formula  case  theory  remark  initial-state chemical shift of the In 1s binding energy from its mean in the defect-free film [eV]  defect-induced initial-state shift in the In 1s binding energy of the same atom [eV]
amorphous In-Ga-Zn-O (In:Ga:Zn = 3:2:1)  In atom (bonded to 5 O; to 6 O without the defect; 2.48 Å from the defect) at an O vacancy (charge +2; the missing O was bonded to 3 In and 1 Ga; nearest metals In at 2.3 Å, In at 2.4 Å, Ga at 2.4 Å, In at 2.5 Å and Ga at 3.7 Å)  r2SCAN  not checked against measurements; a learned potential made the glass; without the cell's charged background, about 0.2 eV higher per unit of positive charge; with the core hole its sign may differ  -0.20  0.49